Computed values

We ran DFT (r2SCAN) on Li3TaSe2Te2 (Cmm2) (-0.75% uniaxial strain along [010]) and found that its first-shell Li bond distance (max.) is 3.292 angstrom and its average lateral strain is 0.219 %.
We ran DFT (r2SCAN) on orthorhombic Li3Cl2At (Imm2, no. 44) (-1.2% (001) biaxial strain) and found that its first-shell Li bond distance (max.) is 2.415 angstrom and its lattice strain Δd/d0 of the (001) planes is 2.188 %.
We ran hybrid DFT (HSE06) on orthorhombic LiSb3O4Cl2 (Amm2, no. 38) (+2% (100) biaxial strain) and found that its first-shell Li bond distance (max.) is 2.071 angstrom and its lattice strain Δd/d0 of the (100) planes is -0.264 %.
We ran hybrid DFT (HSE06) on Li2MgBr4 (Cmmm) and found that its first-shell Li bond distance (max.) is 2.764 angstrom.